{"compound": "reduced-density amorphous InGaZnO4 (ρ = 4.75 g cm⁻³)", "system": "In atom (neighbours O at 2.05, 2.09, 2.10 and 2.11 Å; nearest metal Ga at 2.96 Å; 2.01 Å from the defect) at an O vacancy (charge +1; the missing O was bonded to 3 In; nearest metals In at 1.8 Å, In at 2.0 Å, In at 2.2 Å, Zn at 3.2 Å and Zn at 3.4 Å)", "method": "HSE06 on r2SCAN geometries", "remark": "a learned potential made the glass; this form is never the stable one in HSE06", "net s spin on the atom (in its PAW sphere) [electrons]": 0.020, "net p spin on the atom (in its PAW sphere) [electrons]": 0.024, "net d spin on the atom (in its PAW sphere) [electrons]": 0.012}
{"compound": "hydroxylated α-cristobalite SiO2(101) (single silanols, 4.9 OH/nm²)", "system": "Hf atom (in C9H24HfN3O3; bonded to 3 N, and to 2 O of the surface) of the adsorbed product of the step O-Hf(NEtMe)3* + O3 → O-Hf(NEtMe)2(NMeCHMe-OOOH)* (earlier: Hf(NEtMe)4 binds at O-H and loses NEtMe as HNEtMe), adsorbate coverage of 0.61 per nm²", "method": "r2SCAN ΔSCF on r2SCAN+rVV10 geometries", "remark": "its lab check passed, but had no case like this; its calibration, in a metal, may not carry over; the product may have lower forms; less sure for a transition metal in a compound", "core-level Hf 4f7/2 binding energy (from the vacuum level of the adsorbate-free surface, calibrated to one measured line) [eV]": 20.97}